Computed values

At the r2SCAN+rVV10 level, CuGa5Te8 (P-42m, No. 111) shows an elongation ratio of the Wulff shape of 1, a flatness of the Wulff construction of 1.352, a fractional area of the dominant set of symmetry-equivalent faces on the Wulff polyhedron of 28 %, a weighted surface energy of the Wulff shape of 0.49 J/m^2, a formation energy of a 5-nanometer particle of -0.245 eV atom⁻¹ and a degree of sphericity of the equilibrium crystal habit of 0.94.

At the r2SCAN+rVV10 level, La2MgIn3 (Fmmm, No. 69) shows an elongation ratio of the Wulff shape of 1.02, a flatness of the Wulff construction of 1.209, a weighted surface energy of the Wulff shape of 0.97 J/m^2, a formation energy of a 5-nanometer particle of -0.378 eV atom⁻¹ and a degree of sphericity of the equilibrium crystal habit of 0.95.

According to r2SCAN, Ra2Nb5O9 (P4/mmm) has an elongation ratio of the Wulff shape of 1, a flatness of the Wulff construction of 1.242, a fractional area of the dominant set of symmetry-equivalent faces on the Wulff polyhedron of 34 %, a weighted surface energy of the Wulff shape of 1.28 J/m^2, a formation energy of a 5-nanometer particle of -2.615 eV atom⁻¹ and a degree of sphericity of the equilibrium crystal habit of 0.88.

According to r2SCAN, Hf4N (Pm-3m, No. 221) has an elongation ratio of the Wulff shape of 1, a flatness of the Wulff construction of 1, a fractional area of the dominant set of symmetry-equivalent faces on the Wulff polyhedron of 54 %, a weighted surface energy of the Wulff shape of 1.933 J/m^2, a formation energy of a 5-nanometer particle of -0.481 eV atom⁻¹ and a degree of sphericity of the equilibrium crystal habit of 0.93.